DFT results

compound; system; theory; remark; result
surface reaction SiH3CH3_ad → SiH2CH3_ad + H_ad on Si-terminated CoSi2(111) in the presence of 9.9 coadsorbed Cl per nm²; slab cell with a surface area of 1.12 nm²; RPBE//rev-vdW-DF2; "the surface itself rearranges; the layer has a lower arrangement that the search missed; the layer rearranges into a higher form than its reference, and a lower one may exist; may include a further rebuilding of the surface; the reactant is unbound in this method, so this means little"; forward activation barrier from the adsorbed reactant 3.36 eV
reaction Cu(P(CH3)3)(acac)* → Cu(P(CH3)3)* + acac* on Al-terminated θ-CuAl2(001) precovered with 8.2 O per nm²; 1.83 nm² cell, acac: acetylacetonate; optB88-vdW//rev-vdW-DF2; "the same calculation in rev-vdW-DF2 missed its lab check on clean surfaces' barriers; the surface itself rearranges; the layer rearranges into a lower form than its reference; it may split as it lands; the layer has a lower arrangement that the search missed; the saddle has no imaginary mode on a rigid slab; counts from the reactant's rearranged layer; the search may have missed a lower arrangement of the layer; the saddle is mainly another motion than the bond's breaking"; forward activation barrier from the adsorbed reactant 0.09 eV
C–F bond cleavage in chemisorbed CF, leaving C and F adatoms on Ir(100); -; rev-vdW-DF2; this method missed its lab check; forward activation barrier from the adsorbed reactant 1.31 eV
surface reaction CH3C* → CH2C* + H* on aluminum-terminated D023-ZrAl3(110); -; RPBE//rev-vdW-DF2; -; forward activation barrier from the adsorbed reactant 0.79 eV
H loss from adsorbed N2H4 to give NH2NH* and H* on Rh(111) after preadsorption of 1.3 C5H5 per nm²; slab cell with a surface area of 1.57 nm²; rev-vdW-DF2; this method missed its lab check on clean surfaces' barriers; "forward activation barrier from the adsorbed reactant 0.74 eV; activation energy of the reverse reaction from the separately adsorbed products 1.19 eV"
SiH(CH3)3* → SiH(CH3)2* + CH3* step on acac-precovered Mo(110) (2.3 acac nm⁻²); 1.75 nm² cell, acac: acetylacetonate; rev-vdW-DF2; "this method missed its lab check on clean surfaces' barriers; the layer has a lower arrangement that the search missed; only an estimate, as no saddle converged; further bonds break past the saddle"; "forward activation barrier from the adsorbed reactant 1.19 eV; transition-state level on the energy profile, with the gas-phase reactant as zero 0.75 eV"
reaction Ru(acac)3* → Ru(CH3C(O)CC(CH3)O)(acac)2* + H* on Al-terminated RuAl(100) precovered with 22.3 Ru per nm²; 1.61 nm² cell, acac: acetylacetonate; RPBE//rev-vdW-DF2; the search may have missed a lower arrangement of the layer; "forward activation barrier from the adsorbed reactant 1.13 eV; transition-state level on the energy profile, with the gas-phase reactant as zero -1.92 eV"
reaction Al(CH3)2Cl* → Al(CH3)2* + Cl* on Al-terminated γ-TiAl(110) precovered with 4.4 N(CH3)2 per nm²; slab cell with a surface area of 1.37 nm²; r²SCAN+rVV10//rev-vdW-DF2; "the same calculation in rev-vdW-DF2 missed its lab check on clean surfaces' barriers; the saddle has no imaginary mode on a rigid slab; the layer rearranges into a higher form than its reference, and a lower one may exist; the slab's lower magnetic state isn't used"; "forward activation barrier from the adsorbed reactant 0.76 eV; transition-state level on the energy profile, with the gas-phase reactant as zero 0.20 eV"
bond scission in adsorbed CH3CCH3 yielding CH3CCH2* + H* on the Ni/Si termination of NiSi(010) (Miller indices for b < a < c); -; optB88-vdW//rev-vdW-DF2; "the same calculation in rev-vdW-DF2 missed its lab check; the barrier may be too low, as DFT didn't follow the whole path"; forward activation barrier from the adsorbed reactant 1.01 eV
H elimination from adsorbed cyclo[CH2CH2CH2CH2CH2] to adsorbed cyclo[CH2CH2CH2CH2CH] plus adsorbed H on the Al-terminated NiAl(100) surface; -; rev-vdW-DF2; this method missed its lab check; "forward activation barrier from the adsorbed reactant 0.81 eV; transition-state level on the energy profile, with the gas-phase reactant as zero 0.41 eV"
reaction Ru(tmm)(CO)3* → Ru(CH2C(CH)CH2)(CO)3* + H* on Ru(0001) precovered with 7.5 CO per nm²; 1.59 nm² cell, tmm: trimethylenemethane; rev-vdW-DF2; this method missed its lab check on clean surfaces' barriers; "forward activation barrier from the adsorbed reactant 0.42 eV; transition-state level on the energy profile, with the gas-phase reactant as zero -2.29 eV; ΔETS relative to the clean surface (gas-phase reference for both) 0.74 eV"
SiI* scission (→ I* + Si*) on HfSi(210), Si-terminated, with lattice parameters b < c < a; -; rev-vdW-DF2; this method missed its lab check; forward activation barrier from the adsorbed reactant 0.09 eV
the reaction SiCl3OH* → SiCl2OH* + Cl* on Si-terminated Mo5Si3(110); -; RPBE//rev-vdW-DF2; the reactant is unbound in this method, so this means little; forward activation barrier from the adsorbed reactant 0.86 eV
dissociation of adsorbed SiH2N(CH3)2 into adsorbed N(CH3)2 and SiH2 on the (110) surface of tetragonal MoSi2, Mo/Si-terminated; -; RPBE//rev-vdW-DF2; -; forward activation barrier from the adsorbed reactant 0.61 eV
surface reaction CH3C_ads → CH2C_ads + H_ads on HfN(100), Hf/N termination; -; RPBE//rev-vdW-DF2; -; forward activation barrier from the adsorbed reactant 0.75 eV
reaction Si3H8* → SiH3SiH2SiH2* + H* on Si-terminated MnP-type RhSi(011) (axes b < a < c) precovered with 12.6 Si per nm²; slab cell with a surface area of 1.58 nm²; optB88-vdW//rev-vdW-DF2; "the same calculation in rev-vdW-DF2 missed its lab check on clean surfaces' barriers; the search may have missed a lower arrangement of the layer"; "forward activation barrier from the adsorbed reactant 0.37 eV; activation energy of the reverse reaction from the separately adsorbed products 1.10 eV; transition-state level on the energy profile, with the gas-phase reactant as zero -0.32 eV"